Relaxed structures from a DFT study of the etch step (*NH)(*O)Si(OH)2 + H2O(g) → (*O)Si(OH)3 + *NH2 (H2O breaking the Si-N back bond; once the site has reacted with 1 H2O) on amorphous Si2N2O with 1.7 NH2, 3.4 OH and 3.4 NH per nm²

They can include metastable forms, forms that only their symmetry keeps from distorting, and reference structures, such as a clean host or a free molecule. Many lattices were held, and may come from another functional. Learned potentials proposed many of the starting structures, and made any amorphous part.

A slab (28 H, 38 N, 20 O and 35 Si atoms), relaxed in r2SCAN+rVV10 with the first 43 atoms held:
121
Lattice="10.922 0 0 0.0679 10.7905 0 0 0 27.5" pbc="T T F"
H 0.708 9.594 6
H 10.115 7.177 6.79
N 0.896 10.101 6.853
H 7.609 5.787 6.981
H 4.85 7.588 7.139
H 3.106 3.447 7.18
H 0.412 4.178 7.151
H 6.426 8.573 7.28
H 3.903 5.499 7.486
H 7.761 3.693 7.649
O 9.733 1.228 7.785
H 4.053 0.94 7.923
N 7.094 8.241 7.956
Si 10.594 10.637 7.956
N 2.712 3.195 8.079
Si 4.576 6.609 8.206
Si 7.427 6.565 8.23
Si 10.137 7.73 8.165
N 9.49 9.339 8.226
N 7.232 0.273 8.261
Si 1.631 9.395 8.302
H 3.095 9.39 8.338
N 7.762 3.069 8.437
Si 1.142 3.917 8.402
H 6.286 0.528 8.525
Si 8.35 1.501 8.583
N 0.922 7.84 8.628
Si 3.59 1.934 8.909
Si 7.85 9.495 8.861
N 6.018 6.035 9.082
N 8.939 6.819 9.06
N 0.775 10.541 9.269
N 3.588 7.161 9.469
O 0.424 2.97 9.571
N 1.164 5.246 9.554
Si 1.85 6.815 9.665
O 4.874 2.335 9.835
O 2.588 1.441 10.069
Si 8.107 3.356 10.133
N 8.503 1.684 10.305
N 9.365 4.446 10.44
Si 9.002 6.091 10.548
Si 0.161 4.258 10.594
Si 1.467 0.427 10.614
N 7.663 9.662 10.607
Si 6.156 5.46 10.715
N 6.69 3.831 10.949
Si 3.832 7.157 11.189
Si 7.778 0.539 11.257
Si 5.575 2.565 11.284
N 7.502 6.338 11.342
O 10.332 6.598 11.308
O 2.445 10.002 11.264
N 2.099 7.23 11.351
O 4.786 5.865 11.486
N 0.468 1.016 11.924
N 6.277 1.11 11.955
Si 1.804 8.751 12.074
N 0.138 9.079 12.126
O 4.399 8.342 12.151
O 4.596 3.353 12.28
Si 7.966 9.215 12.309
N 0.384 4 12.357
N 8.814 10.726 12.532
Si 10.412 7.61 12.592
Si 10.476 10.596 12.715
Si 0.858 2.41 12.892
Si 7.932 6.445 12.986
N 8.808 7.914 12.97
Si 5.915 0.177 13.424
N 2.472 2.297 13.364
N 6.623 9.335 13.381
Si 3.749 3.389 13.63
Si 10.603 5.033 13.693
N 8.866 5.169 13.664
N 0.33 6.666 13.743
N 2.323 8.611 13.718
Si 3.986 8.981 13.653
N 4.294 10.694 13.69
O 3.434 4.888 14.158
N 6.777 6.473 14.222
O 0.036 2.129 14.298
Si 3.273 1.144 14.404
O 10.696 10.455 14.357
O 6.631 0.953 14.684
O 6.8 3.64 14.682
Si 6.442 8.118 14.678
Si 1.419 7.564 14.767
N 4.416 2.391 14.87
Si 7.582 5.047 14.897
N 4.792 8.314 14.992
Si 0.377 0.847 15.245
Si 6.052 2.339 15.343
N 10.942 4.482 15.321
N 2.059 0.591 15.478
H 10.381 3.667 15.546
H 4.277 7.638 15.546
H 10.837 9.005 15.516
Si 3.213 5.162 15.764
N 2.418 6.663 15.824
H 10.592 5.23 15.923
O 0.566 8.399 15.898
O 7.441 8.427 15.944
H 1.377 4.072 16.044
H 2.323 10.519 15.979
H 7.557 9.361 16.148
O 2.31 3.996 16.463
N 8.062 5.181 16.517
O 4.624 5.233 16.578
O 10.513 0.953 16.667
H 2.211 6.953 16.775
H 8.114 6.116 16.902
N 6.328 2.329 17.024
H 7.601 4.539 17.153
H 4.709 4.569 17.281
H 0.151 1.125 17.428
H 7.057 1.726 17.378
H 5.53 2.345 17.65
H 3.119 3.222 17.76
O 3.827 3.045 18.421
H 3.483 3.361 19.261

A slab (28 H, 38 N, 20 O and 35 Si atoms), relaxed in r2SCAN+rVV10 with the first 43 atoms held:
121
Lattice="10.922 0 0 0.0679 10.7905 0 0 0 27.5" pbc="T T F"
H 0.708 9.594 6
H 10.115 7.177 6.79
N 0.896 10.101 6.853
H 7.609 5.787 6.981
H 4.85 7.588 7.139
H 3.106 3.447 7.18
H 0.412 4.178 7.151
H 6.426 8.573 7.28
H 3.903 5.499 7.486
H 7.761 3.693 7.649
O 9.733 1.228 7.785
H 4.053 0.94 7.923
N 7.094 8.241 7.956
Si 10.594 10.637 7.956
N 2.712 3.195 8.079
Si 4.576 6.609 8.206
Si 7.427 6.565 8.23
Si 10.137 7.73 8.165
N 9.49 9.339 8.226
N 7.232 0.273 8.261
Si 1.631 9.395 8.302
H 3.095 9.39 8.338
N 7.762 3.069 8.437
Si 1.142 3.917 8.402
H 6.286 0.528 8.525
Si 8.35 1.501 8.583
N 0.922 7.84 8.628
Si 3.59 1.934 8.909
Si 7.85 9.495 8.861
N 6.018 6.035 9.082
N 8.939 6.819 9.06
N 0.775 10.541 9.269
N 3.588 7.161 9.469
O 0.424 2.97 9.571
N 1.164 5.246 9.554
Si 1.85 6.815 9.665
O 4.874 2.335 9.835
O 2.588 1.441 10.069
Si 8.107 3.356 10.133
N 8.503 1.684 10.305
N 9.365 4.446 10.44
Si 9.002 6.091 10.548
Si 0.161 4.258 10.594
Si 1.467 0.43 10.612
N 7.659 9.672 10.609
Si 6.161 5.465 10.719
N 6.686 3.834 10.951
Si 3.836 7.162 11.176
Si 7.767 0.553 11.268
Si 5.543 2.592 11.313
N 7.507 6.347 11.343
O 10.343 6.6 11.291
N 2.102 7.233 11.348
O 2.456 10.011 11.265
O 4.798 5.887 11.496
N 0.478 1.016 11.924
N 6.269 1.129 11.991
O 4.402 8.374 12.102
Si 1.812 8.756 12.058
N 0.151 9.084 12.126
O 4.579 3.408 12.311
N 0.406 3.988 12.342
Si 7.985 9.219 12.3
N 8.823 10.733 12.529
Si 10.429 7.608 12.572
Si 10.485 10.605 12.72
Si 0.894 2.403 12.892
Si 7.969 6.442 12.978
N 8.833 7.918 12.961
N 2.506 2.282 13.362
N 6.653 9.334 13.382
Si 5.944 0.176 13.463
N 8.896 5.155 13.625
Si 4.005 8.947 13.624
Si 3.738 3.442 13.697
Si 10.624 5.008 13.666
N 0.348 6.648 13.716
N 2.339 8.59 13.704
N 4.337 10.632 13.781
N 6.852 6.475 14.238
O 0.056 2.121 14.289
O 3.369 4.866 14.347
Si 3.305 1.141 14.408
O 10.708 10.451 14.362
O 6.9 3.585 14.637
O 6.67 0.911 14.745
H 4.58 7.051 14.737
Si 1.405 7.559 14.714
Si 6.47 8.111 14.658
N 4.479 2.356 14.824
Si 7.624 5.017 14.88
N 4.765 8.049 14.87
Si 0.401 0.847 15.247
Si 6.097 2.34 15.334
N 0.067 4.483 15.276
N 2.08 0.579 15.464
H 10.456 3.663 15.542
H 10.843 8.999 15.494
H 1.514 3.88 15.858
H 10.673 5.224 15.9
N 2.457 6.715 15.905
O 0.55 8.357 15.863
H 3.261 7.362 16.01
O 7.33 8.546 15.979
H 7.618 9.466 15.985
H 2.352 10.545 16.02
Si 3.331 5.029 16.143
O 5.002 5.116 16.123
O 2.333 3.751 16.412
N 8.122 5.142 16.492
O 10.535 0.932 16.665
H 1.982 6.813 16.805
H 8.196 6.05 16.928
N 6.385 2.352 17.022
H 5.289 5.311 17.024
H 7.827 4.411 17.128
H 0.125 1.272 17.403
H 6.717 1.495 17.44
H 5.66 2.758 17.6
O 3.376 5.466 17.846
H 2.786 4.89 18.336

A slab (28 H, 38 N, 20 O and 35 Si atoms), relaxed in r2SCAN+rVV10 with the first 43 atoms held:
121
Lattice="10.922 0 0 0.0679 10.7905 0 0 0 27.5" pbc="T T F"
H 0.708 9.594 6
H 10.115 7.177 6.79
N 0.896 10.101 6.853
H 7.609 5.787 6.981
H 4.85 7.588 7.139
H 3.106 3.447 7.18
H 0.412 4.178 7.151
H 6.426 8.573 7.28
H 3.903 5.499 7.486
H 7.761 3.693 7.649
O 9.733 1.228 7.785
H 4.053 0.94 7.923
N 7.094 8.241 7.956
Si 10.594 10.637 7.956
N 2.712 3.195 8.079
Si 4.576 6.609 8.206
Si 7.427 6.565 8.23
Si 10.137 7.73 8.165
N 9.49 9.339 8.226
N 7.232 0.273 8.261
Si 1.631 9.395 8.302
H 3.095 9.39 8.338
N 7.762 3.069 8.437
Si 1.142 3.917 8.402
H 6.286 0.528 8.525
Si 8.35 1.501 8.583
N 0.922 7.84 8.628
Si 3.59 1.934 8.909
Si 7.85 9.495 8.861
N 6.018 6.035 9.082
N 8.939 6.819 9.06
N 0.775 10.541 9.269
N 3.588 7.161 9.469
O 0.424 2.97 9.571
N 1.164 5.246 9.554
Si 1.85 6.815 9.665
O 4.874 2.335 9.835
O 2.588 1.441 10.069
Si 8.107 3.356 10.133
N 8.503 1.684 10.305
N 9.365 4.446 10.44
Si 9.002 6.091 10.548
Si 0.161 4.258 10.594
Si 1.468 0.433 10.612
N 7.655 9.653 10.598
Si 6.158 5.459 10.721
N 6.686 3.827 10.947
Si 7.76 0.535 11.248
Si 3.824 7.157 11.176
Si 5.567 2.565 11.302
O 10.338 6.613 11.284
N 2.091 7.234 11.349
O 2.445 10.003 11.25
N 7.511 6.322 11.362
O 4.786 5.874 11.494
N 0.515 1.045 11.946
N 6.257 1.091 11.951
O 4.371 8.365 12.108
Si 1.791 8.762 12.06
N 0.127 9.104 12.116
N 0.443 4.017 12.347
Si 7.971 9.202 12.292
O 4.647 3.362 12.357
N 8.812 10.721 12.506
Si 10.41 7.624 12.564
Si 10.474 10.635 12.698
Si 0.941 2.444 12.915
Si 7.979 6.406 13.002
N 8.812 7.902 12.972
Si 5.934 0.154 13.439
N 6.627 9.297 13.354
N 2.544 2.356 13.463
Si 3.956 8.955 13.619
Si 10.683 5.039 13.695
N 8.937 5.132 13.669
N 0.331 6.691 13.71
N 2.287 8.646 13.712
N 4.314 10.626 13.746
Si 3.908 3.361 13.785
O 0.085 2.182 14.307
N 6.842 6.405 14.258
O 10.658 10.538 14.337
Si 3.308 1.105 14.444
O 3.918 4.806 14.55
Si 6.429 8.062 14.624
O 6.699 0.881 14.674
O 6.94 3.517 14.729
H 4.391 7.085 14.714
Si 1.303 7.664 14.756
N 4.725 8.043 14.841
N 4.524 2.229 14.912
Si 7.663 4.958 14.895
Si 0.381 0.886 15.249
N 0.243 4.558 15.307
H 10.66 9.134 15.351
N 2.053 0.573 15.482
Si 6.155 2.248 15.479
H 10.781 3.663 15.582
O 0.338 8.504 15.782
H 10.749 5.259 15.921
N 2.255 6.785 15.882
O 7.273 8.522 15.949
H 7.568 9.44 15.913
H 2.287 10.508 16.005
H 1.893 4.236 16.239
Si 4.013 4.846 16.222
H 1.666 6.214 16.478
H 4.546 7.055 16.524
H 2.673 7.459 16.518
N 7.985 5.164 16.551
O 10.511 1.009 16.661
O 5.262 3.866 16.747
O 2.672 4.172 16.836
H 8.21 6.076 16.926
O 4.66 6.18 16.914
N 6.736 1.84 17.027
H 5.999 4.438 17.03
H 7.22 0.966 17.147
H 8.334 4.398 17.111
H 0.138 1.114 17.442
H 6.304 2.176 17.869

A slab (28 H, 38 N, 20 O and 35 Si atoms), relaxed in r2SCAN+rVV10 with the first 43 atoms held:
121
Lattice="10.922 0 0 0.0679 10.7905 0 0 0 27.5" pbc="T T F"
H 0.708 9.594 6
H 10.115 7.177 6.79
N 0.896 10.101 6.853
H 7.609 5.787 6.981
H 4.85 7.588 7.139
H 3.106 3.447 7.18
H 0.412 4.178 7.151
H 6.426 8.573 7.28
H 3.903 5.499 7.486
H 7.761 3.693 7.649
O 9.733 1.228 7.785
H 4.053 0.94 7.923
N 7.094 8.241 7.956
Si 10.594 10.637 7.956
N 2.712 3.195 8.079
Si 4.576 6.609 8.206
Si 7.427 6.565 8.23
Si 10.137 7.73 8.165
N 9.49 9.339 8.226
N 7.232 0.273 8.261
Si 1.631 9.395 8.302
H 3.095 9.39 8.338
N 7.762 3.069 8.437
Si 1.142 3.917 8.402
H 6.286 0.528 8.525
Si 8.35 1.501 8.583
N 0.922 7.84 8.628
Si 3.59 1.934 8.909
Si 7.85 9.495 8.861
N 6.018 6.035 9.082
N 8.939 6.819 9.06
N 0.775 10.541 9.269
N 3.588 7.161 9.469
O 0.424 2.97 9.571
N 1.164 5.246 9.554
Si 1.85 6.815 9.665
O 4.874 2.335 9.835
O 2.588 1.441 10.069
Si 8.107 3.356 10.133
N 8.503 1.684 10.305
N 9.365 4.446 10.44
Si 9.002 6.091 10.548
Si 0.161 4.258 10.594
Si 1.465 0.427 10.616
N 7.663 9.668 10.611
Si 6.155 5.461 10.714
N 6.692 3.833 10.949
Si 3.832 7.159 11.189
Si 7.781 0.545 11.266
Si 5.573 2.571 11.284
N 7.501 6.339 11.341
O 10.327 6.601 11.315
O 2.44 9.999 11.269
N 2.098 7.23 11.351
O 4.787 5.869 11.486
N 0.461 1.013 11.921
N 6.284 1.125 11.973
O 4.406 8.343 12.147
Si 1.801 8.747 12.08
N 0.137 9.078 12.143
O 4.583 3.373 12.256
Si 7.97 9.22 12.31
N 0.377 4.001 12.354
N 8.816 10.728 12.539
Si 10.412 7.607 12.604
Si 10.478 10.598 12.735
Si 0.848 2.407 12.887
Si 7.928 6.45 12.981
N 8.805 7.914 12.978
N 2.465 2.299 13.335
Si 5.913 0.185 13.436
N 6.627 9.343 13.384
Si 3.741 3.388 13.61
Si 3.986 8.983 13.647
Si 10.603 5.026 13.691
N 8.86 5.168 13.665
N 0.333 6.655 13.747
N 2.33 8.594 13.719
N 4.291 10.691 13.674
O 3.449 4.881 14.173
N 6.766 6.475 14.215
O 0.022 2.134 14.286
Si 3.263 1.143 14.378
O 10.694 10.463 14.374
O 6.614 0.938 14.726
O 6.767 3.656 14.683
Si 6.447 8.131 14.67
N 4.419 2.379 14.821
Si 1.433 7.547 14.775
Si 7.573 5.05 14.878
N 4.797 8.317 14.988
Si 0.365 0.868 15.269
Si 6.038 2.343 15.342
N 10.938 4.482 15.322
N 2.057 0.618 15.454
H 4.253 7.666 15.545
H 10.892 9.03 15.512
H 10.392 3.664 15.571
Si 3.234 5.136 15.785
N 2.439 6.645 15.837
H 10.635 5.247 15.925
O 0.571 8.374 15.898
O 7.446 8.419 15.941
H 1.407 4.073 16.042
H 7.653 9.346 16.098
H 2.348 10.662 16.105
H 5.399 5.585 16.434
O 2.323 3.98 16.478
N 7.85 5.25 16.529
O 10.558 0.989 16.697
O 4.603 5.095 16.667
H 2.217 6.936 16.786
H 8.169 6.122 16.926
N 6.339 2.354 17.02
H 7.816 4.467 17.167
H 0.235 1.338 17.4
H 6.493 1.471 17.484
H 5.726 2.944 17.57
H 1.985 2.694 17.666
O 1.558 2.056 18.279
H 1.376 2.56 19.077

A slab (28 H, 38 N, 20 O and 35 Si atoms), relaxed in r2SCAN+rVV10 with the first 43 atoms held:
121
Lattice="10.922 0 0 0.0679 10.7905 0 0 0 27.5" pbc="T T F"
H 0.708 9.594 6
H 10.115 7.177 6.79
N 0.896 10.101 6.853
H 7.609 5.787 6.981
H 4.85 7.588 7.139
H 3.106 3.447 7.18
H 0.412 4.178 7.151
H 6.426 8.573 7.28
H 3.903 5.499 7.486
H 7.761 3.693 7.649
O 9.733 1.228 7.785
H 4.053 0.94 7.923
N 7.094 8.241 7.956
Si 10.594 10.637 7.956
N 2.712 3.195 8.079
Si 4.576 6.609 8.206
Si 7.427 6.565 8.23
Si 10.137 7.73 8.165
N 9.49 9.339 8.226
N 7.232 0.273 8.261
Si 1.631 9.395 8.302
H 3.095 9.39 8.338
N 7.762 3.069 8.437
Si 1.142 3.917 8.402
H 6.286 0.528 8.525
Si 8.35 1.501 8.583
N 0.922 7.84 8.628
Si 3.59 1.934 8.909
Si 7.85 9.495 8.861
N 6.018 6.035 9.082
N 8.939 6.819 9.06
N 0.775 10.541 9.269
N 3.588 7.161 9.469
O 0.424 2.97 9.571
N 1.164 5.246 9.554
Si 1.85 6.815 9.665
O 4.874 2.335 9.835
O 2.588 1.441 10.069
Si 8.107 3.356 10.133
N 8.503 1.684 10.305
N 9.365 4.446 10.44
Si 9.002 6.091 10.548
Si 0.161 4.258 10.594
Si 1.465 0.428 10.612
N 7.66 9.672 10.616
Si 6.157 5.464 10.717
N 6.69 3.833 10.952
Si 3.834 7.167 11.191
Si 7.775 0.548 11.269
Si 5.569 2.572 11.286
N 7.506 6.337 11.344
O 10.33 6.598 11.31
N 2.1 7.234 11.35
O 2.442 10.008 11.274
O 4.792 5.88 11.49
N 0.445 1.016 11.899
N 6.281 1.13 11.988
Si 1.801 8.751 12.076
N 0.134 9.077 12.111
O 4.397 8.353 12.157
O 4.569 3.376 12.251
N 0.382 4.004 12.348
Si 7.962 9.224 12.323
N 8.81 10.734 12.548
Si 10.415 7.61 12.592
Si 10.476 10.593 12.704
Si 0.829 2.406 12.87
Si 7.941 6.45 12.983
N 8.81 7.92 12.974
N 2.446 2.275 13.316
N 6.627 9.348 13.408
Si 5.91 0.189 13.456
Si 3.696 3.396 13.584
Si 10.626 5.034 13.694
N 8.884 5.18 13.673
N 0.343 6.666 13.735
N 2.315 8.611 13.721
Si 3.974 8.988 13.661
N 4.285 10.699 13.703
O 3.363 4.879 14.135
N 6.786 6.473 14.216
O 10.912 2.125 14.264
O 10.734 10.448 14.337
Si 3.25 1.154 14.388
O 6.846 3.645 14.727
Si 6.429 8.107 14.685
O 6.588 0.968 14.752
N 4.392 2.412 14.814
Si 1.426 7.555 14.776
Si 7.614 5.067 14.902
N 4.784 8.311 14.992
Si 0.367 0.865 15.237
Si 6.002 2.387 15.337
N 0.08 4.476 15.306
N 2.04 0.693 15.5
H 10.874 9.018 15.493
H 10.422 3.69 15.574
H 4.267 7.644 15.555
Si 3.236 5.155 15.759
N 2.425 6.648 15.836
H 10.743 5.243 15.927
O 0.543 8.365 15.897
O 7.402 8.401 15.979
H 1.482 3.987 16.091
H 2.315 0.229 16.359
H 7.284 9.279 16.355
O 2.398 3.971 16.509
N 8.111 5.237 16.519
O 4.678 5.276 16.502
H 9.622 0.669 16.671
O 10.539 0.959 16.676
H 5.068 4.452 16.85
H 8.308 6.191 16.802
H 2.228 6.946 16.787
N 6.045 2.571 17.038
H 7.509 4.806 17.209
H 2.977 2.53 17.424
H 6.919 2.486 17.54
H 5.277 2.145 17.561
O 3.378 1.821 17.975
H 2.972 1.929 18.839

A slab (28 H, 38 N, 20 O and 35 Si atoms), relaxed in r2SCAN+rVV10 with the first 43 atoms held:
121
Lattice="10.922 0 0 0.0679 10.7905 0 0 0 27.5" pbc="T T F"
H 0.708 9.594 6
H 10.115 7.177 6.79
N 0.896 10.101 6.853
H 7.609 5.787 6.981
H 4.85 7.588 7.139
H 3.106 3.447 7.18
H 0.412 4.178 7.151
H 6.426 8.573 7.28
H 3.903 5.499 7.486
H 7.761 3.693 7.649
O 9.733 1.228 7.785
H 4.053 0.94 7.923
N 7.094 8.241 7.956
Si 10.594 10.637 7.956
N 2.712 3.195 8.079
Si 4.576 6.609 8.206
Si 7.427 6.565 8.23
Si 10.137 7.73 8.165
N 9.49 9.339 8.226
N 7.232 0.273 8.261
Si 1.631 9.395 8.302
H 3.095 9.39 8.338
N 7.762 3.069 8.437
Si 1.142 3.917 8.402
H 6.286 0.528 8.525
Si 8.35 1.501 8.583
N 0.922 7.84 8.628
Si 3.59 1.934 8.909
Si 7.85 9.495 8.861
N 6.018 6.035 9.082
N 8.939 6.819 9.06
N 0.775 10.541 9.269
N 3.588 7.161 9.469
O 0.424 2.97 9.571
N 1.164 5.246 9.554
Si 1.85 6.815 9.665
O 4.874 2.335 9.835
O 2.588 1.441 10.069
Si 8.107 3.356 10.133
N 8.503 1.684 10.305
N 9.365 4.446 10.44
Si 9.002 6.091 10.548
Si 0.161 4.258 10.594
Si 1.464 0.426 10.615
N 7.662 9.668 10.612
Si 6.155 5.461 10.714
N 6.692 3.833 10.95
Si 3.833 7.16 11.189
Si 7.78 0.544 11.265
Si 5.574 2.57 11.283
N 7.502 6.337 11.341
O 10.329 6.6 11.314
O 2.44 10.003 11.273
N 2.099 7.232 11.351
O 4.787 5.868 11.485
N 0.451 1.011 11.914
N 6.285 1.126 11.976
Si 1.803 8.749 12.082
N 0.138 9.078 12.143
O 4.408 8.342 12.15
O 4.587 3.374 12.26
Si 7.967 9.22 12.315
N 0.377 4.002 12.352
N 8.813 10.729 12.541
Si 10.413 7.607 12.603
Si 10.475 10.595 12.732
Si 0.837 2.404 12.876
Si 7.929 6.446 12.982
N 8.805 7.914 12.974
N 2.458 2.286 13.312
Si 5.916 0.185 13.439
N 6.63 9.346 13.395
Si 3.711 3.396 13.591
Si 10.61 5.03 13.694
N 8.869 5.176 13.674
N 0.337 6.66 13.747
N 2.333 8.596 13.721
Si 3.991 8.978 13.653
N 4.295 10.69 13.678
O 3.386 4.879 14.146
N 6.771 6.473 14.215
O 0.019 2.13 14.279
Si 3.255 1.14 14.359
O 10.689 10.462 14.374
O 6.597 0.962 14.731
Si 6.446 8.12 14.682
N 4.398 2.398 14.813
O 6.851 3.649 14.793
Si 1.436 7.548 14.777
Si 7.608 5.083 14.917
N 4.798 8.318 14.997
Si 0.365 0.867 15.262
Si 6.006 2.365 15.335
N 0.029 4.474 15.317
N 2.057 0.612 15.442
H 10.403 3.652 15.547
H 4.285 7.636 15.544
H 10.89 9.029 15.511
Si 3.222 5.136 15.769
N 2.437 6.645 15.839
H 10.615 5.218 15.93
O 0.578 8.382 15.899
O 7.455 8.414 15.943
H 1.398 4.064 16.021
H 2.339 10.614 16.044
H 7.63 9.344 16.121
O 2.319 3.968 16.462
N 8.112 5.31 16.526
O 4.644 5.223 16.554
O 10.567 1.004 16.696
H 8.248 6.283 16.785
H 2.231 6.942 16.789
H 5.019 4.389 16.89
N 6.043 2.493 17.052
H 7.564 4.848 17.24
H 0.26 1.345 17.391
H 5.371 1.92 17.549
H 6.945 2.399 17.506
H 1.977 2.721 17.649
O 1.584 2.068 18.272
H 1.366 2.576 19.059
